DFT results

Formula & Space group & Theory & Mean on site force constant (Sn) [N/m] & Mean on site force constant (Te) [N/m] & Mean on site force constant (Se) [N/m] \\
\hline
SnTeSe4 & P2/m & r2SCAN+rVV10 & 133 & 118 & 84 \\